[SevenNet-0+D3(BJ) (machine-learned potential)] NbO5V (P-1): formation energy referenced to the C2/c phases of Nb2O5 and V2O5 = 10.40 meV per atom